PdGeTe4 (P2/m); r2SCAN+rVV10; average distance from the Te site to its 3 nearest neighbors: 2.759 angstrom
Cs2LaBiTe4 (P2/m); r2SCAN; average distance from the Te site to its 3 nearest neighbors: 3.226 angstrom